OsPd11Au4Sn16 (C2/m) / r²SCAN / B0 114 GPa
LiCaYMg3N4 (P1) / r²SCAN / B0 120 GPa
spinel cadmium thioaluminate / G₀W₀@r²SCAN (with r²SCAN's spin-orbit coupling added) / calculated G0W0+SOC direct band gap 4.09 eV / calculated energy difference between the lowest direct and fundamental quasiparticle gaps (G₀W₀ including spin–orbit coupling) 0.00 eV
AgCu₂NbTe₄ (P4̄2m), Hᵢ defect / r²SCAN+rVV10, against HSE06's band edges / EC − ED 0.93 eV / acceptor ionization energy 0.73 eV / ionization energy of the deepest defect level, measured from the nearer band edge 0.71 eV / formation energy of H_i⁺ at the VBM 1.41 eV
Pt₆AlSn₅ (P6̄2m) / r²SCAN / average volume per atom 19.7 Å3/atom
HfAuIn (F-43m), (111) surface / r²SCAN (remark: may be polar) / E_surf 1.51 J m-2
Nb₃Si₂Se₄S₂F₆ (0001) surface (P3) / r²SCAN+rVV10 / E_surf 0.09 J m-2
LaZnAsO (Cmcm) / r²SCAN / E_f -1.74 eV/atom